Computed values

MACE-MPA-0 (machine-learned potential) run on Mg2Zn3Se5 (space group R3m) finished: lowest zone-centre optic mode frequency (negative when imaginary) = 31.83 cm-1
MACE-MPA-0 (machine-learned potential) run on orthorhombic YSc5N6 (space group Pmmm) finished: lowest zone-centre optic mode frequency (negative when imaginary) = 136.9 cm-1
SevenNet-l3i5 (machine-learned potential) run on monoclinic WFe2B3 (space group C2/m) finished: lowest zone-centre optic mode frequency (negative when imaginary) = 126.6 cm-1
GFN1-xTB (tight binding) run on monoclinic AlGa2P3 (space group Cc) finished: lowest zone-centre optic mode frequency (negative when imaginary) = 75.30 cm-1
DFT-PBEsol run on tetragonal PVO4 (space group I41/a) (remark: doubtful) finished: lowest zone-centre optic mode frequency (negative when imaginary) = -94.96 cm-1
SevenNet-0 (machine-learned potential) run on tetragonal HfZrGe2O8 (space group I-4) finished: lowest zone-centre optic mode frequency (negative when imaginary) = 128.4 cm-1
PET-OMat-S (machine-learned potential) run on rhombohedral Li2HfMoO6 (space group R3) finished: lowest zone-centre optic mode frequency (negative when imaginary) = 142.3 cm-1
DFT-r2SCAN run on GdPd2P2 (space group I4/mmm) finished: lowest zone-centre optic mode frequency (negative when imaginary) = 56.84 cm-1
PBE+D3(BJ) run on In2Ga2AlSb5 (space group Imm2) finished: lowest zone-centre optic mode frequency (negative when imaginary) = 36.72 cm-1
PET-OMat-S (machine-learned potential) run on monoclinic RuCo2NiSi8 (space group C2/m) finished: lowest zone-centre optic mode frequency (negative when imaginary) = 90.42 cm-1
PET-MAD-S 1.6+D3(BJ) (machine-learned potential) run on Ga2AlSb3 (space group Imm2), at 4.5 GPa finished: lowest zone-centre optic mode frequency (negative when imaginary) = 51.00 cm-1
MACE-MPA-0 (machine-learned potential) run on AgZn2OH3 (space group P4/mmm) finished: lowest zone-centre optic mode frequency (negative when imaginary) = -277.9 cm-1
MACE-MPA-0 (machine-learned potential) run on orthorhombic Ga4P3Sb (space group Amm2), in the unit cell of Ga4P3As finished: lowest zone-centre optic mode frequency (negative when imaginary) = 51.78 cm-1
rev-vdW-DF2 run on CsGeClI2 (space group P4/mmm) finished: lowest zone-centre optic mode frequency (negative when imaginary) = -146.3 cm-1
GFN1-xTB (tight binding) run on In3GaN4 (space group Pm) finished: lowest zone-centre optic mode frequency (negative when imaginary) = 67.38 cm-1
DFT-PBEsol run on β-GaN, (001)-plane biaxial strain: +0.8% finished: lowest zone-centre optic mode frequency (negative when imaginary) = 525.3 cm-1, direction-averaged optical dielectric constant = 5.993; vs experiment: unstrained GaN (zinc blende, F-43m): electronic permittivity 5.35 (single crystal, 300 K)
PET-OMAD-S+D3(BJ) (machine-learned potential) run on trigonal YSc2N3 (space group P-3m1), +1.6% uniaxial deformation along [1-100] finished: lowest zone-centre optic mode frequency (negative when imaginary) = 154.6 cm-1
PET-MAD-S 1.6 (machine-learned potential) run on rhombohedral Au4C3 (space group R-3m) finished: lowest zone-centre optic mode frequency (negative when imaginary) = -219.3 cm-1
DFT-PBE run on orthorhombic CsAuAgCl3 (space group Ama2) finished: lowest zone-centre optic mode frequency (negative when imaginary) = 16.08 cm-1, direction-averaged optical dielectric constant = 3.033
MACE-MPA-0 (machine-learned potential) run on orthorhombic Sn3C2Ge (space group Imm2) finished: lowest zone-centre optic mode frequency (negative when imaginary) = 79.53 cm-1
DFT-PBE run on tetragonal PtAu (space group P4/mmm), (110)-plane biaxial strain: +1% finished: lowest zone-centre optic mode frequency (negative when imaginary) = 81.40 cm-1
MACE-MPA-0 (machine-learned potential) run on PbAsO3 (space group Fm-3m), at 2 GPa finished: lowest zone-centre optic mode frequency (negative when imaginary) = -155.1 cm-1
PBEsol+D3(BJ)-ATM run on trigonal Al3P2As (space group P3m1) finished: lowest zone-centre optic mode frequency (negative when imaginary) = 72.69 cm-1, direction-averaged optical dielectric constant = 8.626
DFT-PBEsol run on tetragonal WNi (space group P4/mmm), (001) biaxial strain, ε_∥ = +1.6%, ε_⊥ = 0 finished: lowest zone-centre optic mode frequency (negative when imaginary) = 163.2 cm-1
MACE-MPA-0 (machine-learned potential) run on orthorhombic Ag12Sn3Sb (space group Pmm2) finished: lowest zone-centre optic mode frequency (negative when imaginary) = 35.73 cm-1
PET-OMat-S (machine-learned potential) run on hexagonal SiGe (space group P-6m2), -1% uniaxial deformation along [11-20] finished: lowest zone-centre optic mode frequency (negative when imaginary) = 74.10 cm-1
SevenNet-l3i5 (machine-learned potential) run on trigonal InScN2 (space group P3m1) finished: lowest zone-centre optic mode frequency (negative when imaginary) = 50.54 cm-1
SevenNet-l3i5 (machine-learned potential) run on cubic RuNi2Sn (space group Fm-3m) finished: lowest zone-centre optic mode frequency (negative when imaginary) = 118.6 cm-1
PET-OMat-S+D3(BJ) (machine-learned potential) run on trigonal Ag2CeAs2 (space group P-3m1), (10-10) biaxial strain, ε_∥ = -1.5%, ε_⊥ = 0 finished: lowest zone-centre optic mode frequency (negative when imaginary) = 82.71 cm-1
DFT-r2SCAN run on rhombohedral CuAlSSe (space group R3m), (11-20)-plane biaxial strain: -2.25% finished: lowest zone-centre optic mode frequency (negative when imaginary) = 56.34 cm-1
rev-vdW-DF2 run on rhombohedral Bi2Se3 (space group R-3m) finished: lowest zone-centre optic mode frequency (negative when imaginary) = 42.88 cm-1
DFT-r2SCAN run on rhombohedral MgCdS2 (space group R3m), (0001)-plane biaxial strain: +2% finished: lowest zone-centre optic mode frequency (negative when imaginary) = 64.99 cm-1